Calculated properties

We ran rev-vdW-DF2 on BHCl2(a) → BCl2(a) + H(a) on the Ir(111) facet (remark: not checked against measurements) and found that its ΔEr (each adsorbed species calculated separately) is -0.67 eV.
We ran HSE06-D3(BJ)//r²SCAN+rVV10 on the reaction O-H* + MoO2Cl2 → O-MoO2Cl* + HCl at a full inhibitor layer of (dimethylamino)trimethylsilane (bound by SiMe3(NMe2) + H* → SiC3H9* + C2H7N; 3.9 per nm²) on amorphous Ta2O5 with 4.7 OH per 100 Å² of surface (supercell area of 1.27 nm²) (remark: not checked against measurements; one patch of a glass that a learned potential made; the slab has a lower form) and found that its ΔE_rxn (separated reactants → separated products) is 1.03 eV.
When SiBr2Cl(ads) → SiBrCl(ads) + Br(ads) on Si-terminated tetragonal MoSi2(112) is calculated with r²SCAN+rVV10//rev-vdW-DF2 (remark: not checked against measurements), the ΔEr (each adsorbed species calculated separately) is -0.42 eV.
We ran r²SCAN+rVV10 on the etch step *MoO2F + *F → MoO2F2(g) (the Mo is an adatom, and takes F from the terrace) on Mo(110) at a terrace loading of 3.6 F/nm² (cell area 1.12 nm²) (remark: not checked against measurements; the initial surface has a lower form) and found that its ΔEr for forming the separated products is 4.61 eV, its reaction energy to the adsorbed products, before desorption is 0.24 eV and its E_rxn to the adsorbed product (lowest-energy configuration found) is 0.05 eV.
We ran rev-vdW-DF2//r²SCAN+rVV10 on the etch step *Hf + *NH2 + HBr(g) → *Hf-Br + NH3(g) (HBr turning NH2 into NH3) on aminated (001) monoclinic HfO2 covered by 3.8 bridging NH2 and 3.8 bridging OH per square nanometre (cell area 1.06 nm²) (remark: not checked against measurements; the surface is metastable, as it has a lower form) and found that its ΔE_rxn (separated reactants → separated products) is -0.26 eV, its overall reaction energy at the most favorable site found, separated reactants to separated products is -0.47 eV and its energy of reaction from the isolated reactants to the adsorbed products, without desorption is -1.31 eV.
We ran RPBE//rev-vdW-DF2 on the reaction CH2* → CH* + H* on Si-terminated NiSi2(111) (remark: not checked against measurements) and found that its ΔEr (each adsorbed species calculated separately) is 0.48 eV.
When the reaction HCOOH* → CHOH* + O* on Rh(211) precovered with 1.7 hfac per nm² (1.78 nm² cell, hfac: hexafluoroacetylacetonate) is calculated with optB88-vdW//rev-vdW-DF2 (remark: not checked against measurements; the search may have missed a lower arrangement of the layer), the ΔEr (each adsorbed species calculated separately) is 0.17 eV.
When the reaction Ti(CH3)Cl3* → Ti(CH2)Cl3* + H* on Si-terminated C54-TiSi2(111) is calculated with optB88-vdW//rev-vdW-DF2 (remark: this method puts whole depositions too far uphill), the ΔEr (each adsorbed species calculated separately) is 0.15 eV.
When the elementary step BH2OC(CF3)(CHC(CF3)(O))* → BH2* + hfac* over Ru(0001) (hfac: hexafluoroacetylacetonate) is calculated with r²SCAN+rVV10//rev-vdW-DF2 (remark: not checked against measurements), the ΔEr (each adsorbed species calculated separately) is 0.26 eV.
We ran optB88-vdW//r²SCAN+rVV10 on the reaction Mo(cht)(CO)3 → C10H7MoO3* + H* (by C-H scission; Mo(cht)(CO)3 = tricarbonyl(cycloheptatriene)molybdenum) at a full inhibitor layer of 3-hexyne (bound by hexyne → C6H9* + ½ H2; 3.4 per nm²), less one molecule per cell, on pristine W(110) (supercell area of 1.48 nm²) (remark: not checked against measurements; no path to this product was searched; other bonds change too) and found that its ΔE_rxn (separated reactants → adsorbed products) is -2.75 eV.
We ran r²SCAN+rVV10//rev-vdW-DF2 on the reaction SiH4* → SiH3* + H* on Si-terminated TiSi(210) (axes b < c < a) (remark: not checked against measurements) and found that its ΔEr (each adsorbed species calculated separately) is -0.09 eV.
When the reaction MoOF4 → MoOF3* + F* at a full inhibitor layer of acetic acid (bound by AcOH + NH2* → C2H3O2* + NH3; 4.3 per nm²), less one molecule per cell, on a-Si3N4 surface bearing 4.3 NH2 groups and 4.3 NH groups per nm² (supercell area of 1.16 nm²) is calculated with r²SCAN+rVV10 (remark: not checked against measurements; its edge-sharing tetrahedra may be unusually reactive; one patch of a glass that a learned potential made; other bonds change too; the slab has a lower form), the ΔE_rxn (separated reactants → adsorbed products) is -1.61 eV.
When the reaction O-H* + MoCp2H2 → O-MoH(C5H5)2* + H2 (MoCp2H2 = bis(cyclopentadienyl)dihydridomolybdenum) at a full inhibitor layer of (dimethylamino)trimethylsilane (bound by SiMe3(NMe2) + H* → SiC3H9* + C2H7N; 2.8 per nm²), less one molecule per cell, on amorphous SiO2 with 4.1 OH per 100 Å² of surface (supercell area of 1.45 nm²) is calculated with optB88-vdW//r²SCAN+rVV10 (remark: not checked against measurements; one patch of a glass that a learned potential made; the slab has a lower form), the ΔE_rxn (separated reactants → adsorbed products) is -0.24 eV and the ΔE_rxn (separated reactants → separated products) is -0.31 eV.
We ran rev-vdW-DF2//r²SCAN+rVV10 on the reaction [C4H9S]* + MoOCl4 → Cl* + [C4H9S]MoOCl3 at a full inhibitor layer of butanethiol (bound by BuSH → C4H9S* + ½ H2; 5.6 per nm²) on bare TiN(100) (1.78 nm² cell) (remark: not checked against measurements; in the adsorbed product the ligand only bridges to the surface; other bonds change too; the reference layer relaxed to a lower form) and found that its ΔE_rxn (separated reactants → adsorbed products) is 0.34 eV.
When the reaction P2* → 2 P* on Si-terminated MnP-type RhSi(011) (axes b < a < c) is calculated with RPBE//rev-vdW-DF2 (remark: not checked against measurements), the ΔEr (each adsorbed species calculated separately) is -0.27 eV.
When Al(CH3)2* → Al(CH3)* + CH3* on Al/Rh-terminated RhAl(110) is calculated with RPBE//rev-vdW-DF2 (remark: this method puts whole depositions too far uphill), the ΔEr (each adsorbed species calculated separately) is -0.24 eV.